When one impact of a neutral 5 eV O atom on bare Cu(111) (incident along the normal, on a line that passes 0.71 Å from Cu at the top and 1.90 Å from Cu at the top, slab at 0 K) is calculated with r²SCAN molecular dynamics (remark: one trajectory, not a mean), the O projectile depth at deepest penetration (from the topmost host atom, positive downward) is -0.93 Å and the distance of closest approach between the projectile and any Cu atom is 1.32 Å.